At the SCAN+rVV10 level, LiAgHgBr4 (I-4) shows a mh* (harmonic average over directions) of 0.831 m0 and a mixing energy relative to Li2HgBr4 and Ag2HgBr4 in the I-4 structure of 2.540 meV/atom. According to vdW-DF3-opt2, lead on the silver site (PbAg) in AgMg3Ca2 (P63/mmc, #194) (1 out of 6) (remark: doubtful: it includes the strain energy of another functional's geometry) has a substitution energy of -0.4 eV. According to DFT-HSE06, germanium on the bismuth site (GeBi) in BiRh3Mg3 (R-3m, #166) (1 out of 4) has an average DOS within approximately ±0.4 eV of the Fermi level of 0.293 states/eV per atom. According to HSE12s, WTi3O8 (Immm) has a magnetic moment of 0.2 μB/atom. According to SevenNet-l3i5 (machine-learned potential), PtGa2In6O8 (Fm-3m, #225) has a speed of sound (longitudinal, polycrystalline) of 4.703 km s⁻¹, a speed of sound (shear waves, polycrystal) of 2.169 km s⁻¹ and a Debye temperature (elastic) of 292.2 K. At the BLYP level, the (110) face of ZnRh (Pm-3m, #221) (film thickness 14.7 Å) (remark: doubtful: it includes the strain energy of another functional's geometry) shows a surface energy σ of 1.3 J/m2. According to DFT-PBEsol, ordered Cd0.2Mg0.6Zn0.2O (P1, #1) has a strong-absorption edge at α = 10 × 10⁴ cm⁻¹ of 3.033 eV, an optical reflectivity at a wavelength of 589 nm of 13.69 %, a refractive index at 589 nm of 2.141, an extinction coefficient at 589 nm of 0.238, a refractive index at 193 nm of 2.049 and an extinction coefficient at 193 nm of 0.572. Experiment gives Al2O3 (phase not stated) an electron affinity of 1.92 eV. At the DFT-PBEsol level, the (100) face of θ-Al2O3 (C2/m, #12) (film thickness 17.2 Å) shows a CBM depth below vacuum of 2.5 eV. At the DFT-r2SCAN level, the (110) face of Al2IrLa (Cmcm, #63) (film thickness 7.8 Å) shows a calculated E_gap of 0.0 eV. According to DFT-r2SCAN, the (110) face of CuScBaTe3 (P21/m, #11) (film thickness 7.6 Å) has a calculated E_gap of 1.2 eV. At the DFT-r2SCAN level, silver on the bismuth site (AgBi) in Bi2Si3O9 (P63/m, #176) (1 out of 4) shows a length of lattice vector a of 6.755 Å, a c lattice constant of 9.632 Å, an average distance from the dopant site to its 3 nearest neighbors of 2.099 Å and a volume change per atom of -1.337 %. At the optB88-vdW level, a neutral tin vacancy (VSn) (site 1 of 3) in Sn3Cu2Au (P-3m1, #164) (cell size N_atoms = 36) shows an average DOS within approximately ±0.4 eV of the Fermi level of 0.363 states/eV per atom. At the SCAN level, Nb2RhAl3 (P63/mmc) shows an average DOS within approximately ±0.4 eV of the Fermi level of 0.543 states/eV per atom. At the DFT-HSE06 level, the (001) face of SnEuF7 (P21, #4) (film thickness 8.1 Å) shows a magnetic moment of 0.7 μB/atom. At the DFT-PBEsol level, neutral antisite gallium on the arsenic sublattice (GaAs) (site 6 of 6) in Ga7PAs6 (R3m, #160) (42-atom cell, chemical potentials of the pure elements) (remark: doubtful) shows an E_f of 1.9 eV. At the DFT-r2SCAN level, the (110) face of Pd2P (Cmc21, #36) (film thickness 7.9 Å) (remark: doubtful: it includes the strain energy of another functional's geometry) shows a surface energy σ of 1.1 J/m2. At the DFT-PBEsol level, the (100) face of AlCu5Ni2Pt2 (C2, #5) (film thickness 4.2 Å) shows a work function Φ of 5.1 eV. According to DFT-HSE06, Cd3PbS4 (Cm, #8) has a Hill-averaged shear modulus GH of 10.20 GPa, an E_Hill of 27.72 GPa, a Poisson's ratio (Hill) of 0.359, a speed of sound (longitudinal, polycrystalline) of 2.963 km s⁻¹, a speed of sound (shear waves, polycrystal) of 1.391 km s⁻¹ and a Debye temperature (elastic) of 156.4 K. According to DFT-PBEsol, iron on the chromium site (FeCr) in CrN (I4/m, #87) (1 out of 12) has an average DOS within approximately ±0.4 eV of the Fermi level of 0.694 states/eV per atom. At the DFT-HSE06 level, the (11-20) surface of In3GaPAs3 (P3m1) (8.4 Å film) shows a VBM depth below vacuum of 5.6 eV. At the PET-OMAD-S (machine-learned potential) level, Ag2SiTe3 (P21/c, #14) shows a volume per atom of 28 Å³ per atom. At the DFT-r2SCAN level, a neutral Sn vacancy (site 1 of 3) in Ni2Au3CuSn6 (P-3m1) (36-atom cell) shows an average DOS within approximately ±0.4 eV of the Fermi level of 0.400 states/eV per atom. At the DFT-PBEsol level, Sr4Al2Ge2BiAs (Pm, #6) shows an average DOS within approximately ±0.4 eV of the Fermi level of 0.246 states/eV per atom. According to TM, a sheet of Sn3TeSe8 (R-3m, #166) (2-layer-thick film) has a calculated E_gap of 0.3 eV.